Computed values

We ran GGA-PBEsol on the W vacancy on Si/W-terminated C11b WSi2(110) (ideal cut) (remark: not checked against measurements; this ideal face wouldn't be stable in equilibrium; may not be converged with the cell's size) and found that its effective formation energy (against the bulk, stoichiometric crystal at 300 °C) is -0.15 eV.

We ran GGA-PBEsol on the Si vacancy on Si-terminated ThSi2-type LaSi2(101) (top atoms shifted to the lowest form found in the cut's own cell) (remark: not checked against measurements; this form of the face wouldn't be stable in equilibrium) and found that its effective formation energy (against the bulk, stoichiometric crystal at 300 °C) is 0.27 eV.